First-principles data

DFT (PBEsol) predicts that B2 Nb1 O8 Ta1 in Pmma (SL with (m, n) = (2, 2)) has a density of 6.631 g/cm³, a mean distance to the nearest neighbour of 1.565 Å, a lattice constant a of 6.222 Å, a lattice constant b of 6.222 Å, a lattice constant c of 5.478 Å and a mean distance from Ta to its 8 nearest neighbours of 2.068 Å.